DFT results

With r²SCAN+rVV10, we obtain for PbPtO4 [C2/m] an effective electron mass at 2° to the [101] direction of 0.60 mₑ, an electron effective mass along [010] of 1.0 mₑ and an electron effective mass along a direction 22° from [001] of 1.6 mₑ. Calculations on ScTiNi4Ga2 [P-6m2] with r2SCAN yield a nearest-neighbour Ni–Ga distance of 2.40 angstrom, a nearest-neighbour Ti–Ni distance of 2.53 angstrom and a nearest-neighbour Sc–Ni distance of 2.70 angstrom. Calculations on Li4PmTb3Te8 [R-3m] with r²SCAN+rVV10 yield a hole effective mass mh* in the (001) plane of 1.3 mₑ and an effective hole mass along the crystallographic c axis of 0.26 mₑ. With r2SCAN, we obtain for CuP [Cmcm] a worst-axis ρ0λ of 13.3 ×10⁻¹⁶ Ω m². Calculations on La3ZnSn2 [Pnma] with r2SCAN yield a nearest-neighbour Zn–Sn distance of 2.79 angstrom, a nearest-neighbour La–Zn distance of 3.07 angstrom and a nearest-neighbour La–Sn distance of 3.31 angstrom. With r²SCAN+rVV10, we obtain for LaPTe [Pnma] a splitting of the top two valence bands of 0.00 eV. With r²SCAN+rVV10, we obtain for BaMgSb2 [I4/mmm] a λ_dip (reflectance) of 630 nm and a reflectance at the dip minimum of 18 %. Calculations on NaAg2Bi3S6 [C2/m] with r²SCAN shifted to the HSE06 gap yield a computed energy difference ΔE (absorption onset minus band gap) of 0.70 eV, a photon energy at which the direct absorption coefficient reaches 10 μm⁻¹ of 2.41 eV, a direct absorption coefficient at 589 nm of 1.9 per μm and an ideal PCE at 0.5 μm absorber thickness (direct transitions only) of 12.7 %. With r2SCAN, we obtain for V4Pd5Pt4 [I4/m] a mean atomic volume of 14.6 Å3/atom. Calculations on Ba3IrIn3 [C2/m] with r2SCAN yield a DOS(EF) (with SOC) of 0.63 per eV per atom. Calculations on Li3LaTe3 [R-3] with r²SCAN+rVV10 yield a density-of-states mass of conduction electrons of 3.1 mₑ, a conduction band effective density of states Nc at room temperature of 1.4e+20 per cm³, a gap to the next-higher conduction band of 0.09 eV, a mh* of 0.89 mₑ, a hole DOS mass mdh of 1.2 mₑ and an effective density of states in the valence band at room temperature of 3.5e+19 per cm³. With r2SCAN, we obtain for SrAg8In3 [R3m] an unscreened plasma energy of the conduction electrons of 4.80 eV, a minimum unscreened plasma energy over polarizations of 4.32 eV, a lowest plasmon energy ħω_pl of 9.39 eV, a quasi-static Q_LSPR (−ε1/ε2) at 633 nm of 0.99, a fraction of incident sunlight absorbed by an opaque specimen of 24 % and a luminous transmittance of a 10 nm thick film of 27 %. With r2SCAN, we obtain for BaTa2Nb2O6 [P4/mmm] an ε2 at 0.5 eV excluding the intraband (Drude) term of 5.2, an ε2 at 0.75 eV excluding the intraband (Drude) term of 5.3, an ε2 at 1 eV excluding the intraband (Drude) term of 3.5, an ε2 at 1.25 eV excluding the intraband (Drude) term of 6.9, an ε2 at 1.5 eV excluding the intraband (Drude) term of 7.5 and an ε2 at 2 eV excluding the intraband (Drude) term of 8.6. Calculations on In4SnBi [Pmmn] with r2SCAN yield an EFG Vzz (Sn) of 3.51 ×10²¹ V/m², a quadrupole asymmetry parameter for tin of 0.52, an EFG Vzz (Bi) of -17.4 ×10²¹ V/m², a quadrupole asymmetry parameter for bismuth of 0.62, an abs(CQ) for Bi of 178 MHz and a highest-frequency Bi NQR line of 28.7 MHz. With r2SCAN, we obtain for Y5O4(SeO3)2Br3 [C2/m] a number of electrons in occupied 4d states per Y atom of 1.2, a DOS-weighted average of E − E_VBM over occupied Y 4d states of -2.55 eV, a number of electrons in occupied 4p states per Se atom of 2.1, a DOS-weighted average of E − E_VBM over occupied Se 4p states of -5.46 eV, a number of electrons in occupied 4p states per Br atom of 5.5 and a DOS-weighted average of E − E_VBM over occupied Br 4p states of -0.94 eV. Calculations on Nd4V5Si4O22 [P-1] with r²SCAN+U (remark: 4f levels left out) yield an energy above the ground-state hull of 0.0 meV per atom, a ρ_calc of 5.28 g/cc and a total magnetic moment μ_tot excluding 4f electrons of 9 μB per formula unit. With r2SCAN, we obtain for Nb6MnRu [I4/mmm] a bulk modulus B0 of 175 GPa. With r²SCAN+rVV10, we obtain for Ni2GaTe3 [P-3m1] a tellurium 5s band centre (filled states only, Fermi level at zero) of -11.85 eV, a number of electrons in occupied 5p states per Te atom of 4.1 and a tellurium 5p band centre (filled states only, Fermi level at zero) of -3.71 eV. Calculations on C20H24N2O6S2 [P-1] with r²SCAN+rVV10 yield a K/μ of 2.15, a speed of longitudinal sound waves of 3.77 km/s, a sound velocity vT (shear mode) of 2.02 km/s, an average sound velocity of 2.25 km/s, a Debye temperature (ΘD) of 322 K and a minimum phonon thermal conductivity of 1.0 W/(m·K). Calculations on KCaPS4 [P21/m] with r²SCAN+rVV10 yield an electron effective mass along [010] of 0.52 mₑ, an electron m* at 13° relative to the a axis of 1.3 mₑ and an electron effective mass me* at 13° from the (001) normal of 1.6 mₑ. With r2SCAN, we obtain for La4Sn2Bi [I-42d] a plasma frequency of 1.43 eV, an rms electron group velocity at EF of 1.85 ×10⁵ m/s, a λ × ρ0 of 49.0 ×10⁻¹⁶ Ω m², a smallest principal plasma frequency of 1.35 eV, an ωp,max of 1.56 eV and a product of bulk resistivity and mean free path (ρ0λ) along the optimal axis of 42.4 ×10⁻¹⁶ Ω m². Calculations on NiInZrS3 [P-1] with r2SCAN yield a mean atomic volume of 20.8 Å3/atom. Calculations on RbGaVF6 [P312] with r²SCAN+U yield an in-plane electron effective mass m*ab of 0.61 mₑ and a me* along c of 0.65 mₑ. With r2SCAN, we obtain for TiHg [P4/mmm] a mean Ti spin magnetic moment including the spin polarization it induces of 1.2 μB. Calculations on LaBi3Cr4O12 [Pm] with r²SCAN+U yield an energy separation to the next valence band of the same spin of 0.11 eV. With r2SCAN, we obtain for HfTa(PO4)3 [R3c] a shear modulus μ of 43.4 GPa, a modulus of elasticity in tension of 114 GPa, a lateral contraction ratio ν of 0.31, a ρ_calc of 4.28 g/cc, an inverse volume compressibility of 79.0 GPa and an elastic anisotropy index Aᵁ of 2.7. Calculations on Tl2PbCeS4 [P2/m] with r²SCAN+rVV10 shifted to the HSE06 gap yield a refractive index in the long-wavelength limit of 2.96, a high-frequency dielectric constant of 8.74, a RI at 589 nm of 3.18, a static electronic birefringence of 0.089, an optical anisotropy Δn (589 nm) of 0.126 and a photon energy at which the direct absorption coefficient reaches 1 μm⁻¹ of 1.30 eV. Calculations on CaCrO3 [P-1] with r²SCAN+U yield a density-of-states mass of conduction electrons of 7.3 mₑ, a conduction band effective density of states Nc at room temperature of 4.9e+20 per cm³, an energy distance to the next-lowest conduction band with the same spin orientation of 0.03 eV, a mh* of 3.4 mₑ, a hole DOS mass mdh of 4.4 mₑ and an effective density of states in the valence band at room temperature of 2.3e+20 per cm³. Calculations on Pd6PtIn [C2/m] with r2SCAN yield an EFG Vzz (In) of 0.32 ×10²¹ V/m², a quadrupole asymmetry parameter for indium of 0.16, an abs(CQ) for In of 6.04 MHz and a highest-frequency In NQR line of 1.00 MHz. With r²SCAN+rVV10, we obtain for C4H7CuNO5 [P21/c] a nearest-neighbour H–O distance of 0.98 angstrom, a nearest-neighbour N–H distance of 1.02 angstrom, a nearest-neighbour H–C distance of 1.09 angstrom, a nearest-neighbour C–O distance of 1.24 angstrom and a nearest-neighbour Cu–O distance of 1.94 angstrom. Calculations on BaThV2O8 [P-3m1] with r2SCAN yield a mean atomic volume of 18.4 Å3/atom. Calculations on CaAg2RuF8 [P2/m] with r2SCAN yield an EFG Vzz (Ag) of 7.61 ×10²¹ V/m², a quadrupole asymmetry parameter for silver of 0.27, an EFG Vzz (Ca) of -4.88 ×10²¹ V/m², a quadrupole asymmetry parameter for calcium of 0.99, an abs(CQ) for Ca of 4.82 MHz and a highest-frequency Ca NQR line of 0.924 MHz.